crystal	symmetry	theory	remark	MLIP energy of adjacent coadsorbed N₂ fragments (MLIP-relaxed structures) [eV]
trigonal Zn₉Ir₁₅Co₈ (0001) surface	P3m1, no. 156	PET-MAD, on structures that it relaxed and DFT didn't	on the Ir3Zn side of (0001), next to Ir and Zn	1.59